According to PBE0-D3(BJ), gaseous MoOI4 has a shortest Mo-I distance (centre to ligand) of 2.630 Å, a longest Mo-I distance (centre to ligand) of 2.752 Å, a Mo-O distance (centre to ligand) of 1.632 Å, an intrinsic atomic orbital charge on the central Mo of 0.99 e and a Bader charge on the central Mo of 1.74 e.
According to ωB97X-D3(BJ), gaseous MoI3⁻ (quintet, anion of: molybdenum triiodide) has a shortest Mo-I distance (center to ligand) of 2.646 Å, a longest Mo-I distance (center to ligand) of 2.687 Å, a smallest I-Mo-I angle of 106 degrees and a largest I-Mo-I angle of 147 degrees.